Formula, Symmetry, Case, Functional, Remark, Energy relative to the unstrained cell [meV/atom]
A15 V3Si, Pm-3n, "+3% biaxial strain in the (001) plane, other dimensions held", DFT (PBEsol), doubtful, 27.92